DFT results

rhombohedral K₃AuSeS (space group R3c) by r2SCAN meta-GGA → lattice constant a 8.772 Å, lattice constant c 17.96 Å, density 3.541 g/cm³, mean distance to the nearest neighbour 2.797 Å
tetragonal TiRh₂Pd (space group P4/mmm) by r2SCAN meta-GGA → volume 14 Å³ per atom
orthorhombic Ga₄AlN₃As₂ (space group Imm2) by vdW-DF3-opt2 → density of states within about 0.2 eV of the Fermi level 0.057 states/eV per atom
monoclinic InGaTe₃ (space group P2₁/m) by r²SCAN+D3(BJ) → volume 34 Å³ per atom
rhombohedral Ag₂SrSnCl₆ (space group R3) by LDA (VWN) → calculated smallest direct gap 2.581 eV
BaSrCuO2Se (space group I4/mmm) by DFT-LDA → density of states within about 0.4 eV of the Fermi level 0.369 states/eV per atom
rhombohedral Pb₃Ge₅ (space group R3m), on the lattice of Sn3Ge5 by vdW-DF-C09 → density of states within about 0.2 eV of the Fermi level 0.204 states/eV per atom
YScGaN3 (space group P3m1), +0.5% uniaxial strain along [1-100] by PET-OMat-S (machine-learned potential) → volume 12 Å³ per atom
monoclinic InGa₄As₃NSb (space group Cm) by PET-OMAD-S (machine-learned potential) → bulk modulus 68 GPa
hexagonal ScPt₂Al (space group P6₃/mmc) by HSE06 hybrid DFT (remark: doubtful: it includes the strain energy of another functional's geometry) → formation energy -1.3 eV per atom
anatase TiO₂ (space group I4₁/amd), +1.6% uniaxial strain along [001], other dimensions held by r2SCAN meta-GGA → lowest optical phonon at the zone centre (negative if imaginary) 131.5 cm⁻¹
HfGeS2 (space group R-3m), on the lattice of HfSnS2 by HSE06 hybrid DFT (remark: without LO-TO splitting) → highest zone-center phonon 336 cm⁻¹